Computed values

A Zn atom (bonded to 4 O and 1 H; to 4 O without the defect; 1.79 Å from the defect) at an O vacancy with one H 4.2 Å away (charge -1; as H on metal; the missing O was bonded to 1 In and 3 Zn; the metals nearest to the vacant site are Ga at 1.5 Å, In at 1.8 Å, Zn at 2.5 Å, Zn at 2.6 Å and Zn at 3.3 Å) in amorphous In-Ga-Zn oxide (In:Ga:Zn = 1:1:4) was studied in LAK on r2SCAN geometries (remark: such values missed their lab check; a learned potential made the glass; metals trap two of the electrons, and in HSE06 such forms are almost never as stable as charge +1), where its nuclear quadrupole coupling constant C_Q of ⁶⁷Zn equals 13.7 MHz.